## CdTi2Mo (P4/mmm, no. 123)
PET-OMat-S (machine-learned potential) results
bulk modulus B_0: 109 GPa

## Ni2AuSn2 (P3m1, no. 156), P = 9 GPa
DFT (r2SCAN) results
remark: without LO-TO splitting
maximum zone-center phonon frequency (no LO-TO splitting): 266 cm⁻¹

## SrYAl4 (F-43m, no. 216), (110)-plane biaxial strain: +1%
PET-OMAD-S (machine-learned potential) results
remark: without LO-TO splitting
maximum zone-center phonon frequency (no LO-TO splitting): 330 cm⁻¹

## Hg3Zn5S7Se (P3m1)
r2SCAN+SOC results
E_form: -0.67 eV atom⁻¹